First-principles data

At the GAM level, MgHg$_{3}$SeTe$_{3}$ (Pmm2) shows a Debye temperature from elastic constants of 141.9 K.

At the PBEsol level, Au$_{8}$Ag$_{3}$Ga$_{2}$ (Cmmm) shows a Debye temperature from elastic constants of 165.6 K.

At the r2SCAN level, Ir$_{2}$CuPd (F222) shows a Debye temperature from elastic constants of 356.5 K.

At the PET-MAD-S 1.6 (machine-learned potential) level, La2GaSi5 (Amm2) shows a Debye temperature from elastic constants of 352.3 K.

According to PBEsol, Mg$_{2}$GeO$_{4}$ (magnesium orthogermanate) (P$\bar{3}$m1) has a Debye temperature from elastic constants of 590.7 K.

According to PET-OMat-S (machine-learned potential), In$_{5}$PAs$_{2}$Sb$_{2}$ (Imm2) has a Debye temperature from elastic constants of 218.1 K.

At the PBEsol level, Sr$_{2}$GeAsSb (P$\bar{1}$) (remark: doubtful: it relaxed to a cell whose proportions differ from the given one's by over 8%) shows a Debye temperature from elastic constants of 128.2 K.

At the PET-OMat-S (machine-learned potential) level, CoMn2S4 (C2/m) (remark: not the ground state) shows a Debye temperature from elastic constants of 476.2 K.

At the PET-OMat-S (machine-learned potential) level, Nb3GeC (Cmcm) shows a Debye temperature from elastic constants of 448.9 K.

According to PBEsol, HgZnS2 (Pmn21) has a Debye temperature from elastic constants of 232.1 K.

At the PBEsol level, BaZrP$_{2}$ (R$\bar{3}$m) shows a Debye temperature from elastic constants of 341.5 K.

According to PBEsol, Sr$_{2}$PdGe$_{2}$ (C2/m) has a Debye temperature from elastic constants of 237.2 K.